Computed values

ScNi2B (space group P6222, hexagonal) by r²SCAN → shortest Ni–B bond length 1.92 Å, shortest Sc–B bond length 2.70 Å
La2Pt8As (space group Amm2) by r²SCAN → shortest Pt–As bond length 2.32 Å, nearest-neighbour Pt–Pt distance 2.66 Å, shortest La–Pt bond length 3.05 Å